Simulation summary

Ga1 N6 Sc3 Y2 (C2/m, #12), (100) slab, 13.7 Å film by vdW-DF-cx (remark: doubtful: it includes the strain energy of another functional's geometry) → surface energy 1.21 J/m²
VGaO2, (11-20) film, about 8 Å thick (on the ordered crystal's own axes), with In for the outermost Ga by DFT-PBEsol → work function 3.82 eV
Al5 Ni1 Ti1 (P4/mmm, #123), platinum substituting for nickel (Pt_Ni), 1 in 4 by DFT-PBEsol → substitution energy -0.71 eV
Cl2 Se2 Zr1 (C2/m, #12), isolated sheet, 2 layers by TASK → ionization energy 6.08 eV
RbCuTe3 (C2/c), (001) surface, 11.5 Å film by vdW-DF3-opt2 → work function 4.91 eV
Pd3Ni (I4/mmm) by DFT-HSE06 (remark: doubtful: it includes the strain energy of another functional's geometry) → formation energy -0.13 eV per atom
In4 Pt1 Sr1 (Cmcm, #63), (110) slab, 8.8 Å film by WC (remark: doubtful: it includes the strain energy of another functional's geometry) → surface energy 0.96 J/m²
Ag1 Ta8 (I4/mmm, #139), (100) slab, 9.6 Å film by DFT-r2SCAN → work function 3.89 eV
Ge1 Rh1 Sc1 (Pnma, #62), hafnium substituting for scandium (Hf_Sc), 1 in 8 by PBEsol+DMFT → largest lasting moment of a d shell in the paramagnet 0.062 μB, largest instantaneous moment of a d shell 1.200 μB
Au1 Pt2 Sn4 (R3̄m, #166), (101̄1) slab, 11.3 Å film by DFT-PBEsol → surface energy 0.76 J/m²
Ir3 Ru1 (P6₃/mmc, #194), cobalt substituting for iridium (Co_Ir), 1 in 18 by MACE-MPA-0 (machine-learned potential) → substitution energy 0.03 eV
Co1 La1 Pd1 Sb2 (P4/nmm, #129), (110) slab, 6.8 Å film by r²SCAN+rVV10 → work function 4.08 eV